Formula, Space group, Case, experimental value, Theory, Theoretical direct band gap [eV]
ThSe₂Cl₂, "C2/m, #12", +1.5% (001) biaxial strain, -, DD-r²SCANH, 2.770
γ-silicon nitride, -, -, "band gap 5.05 eV (γ, spinel)", MS1, 4.061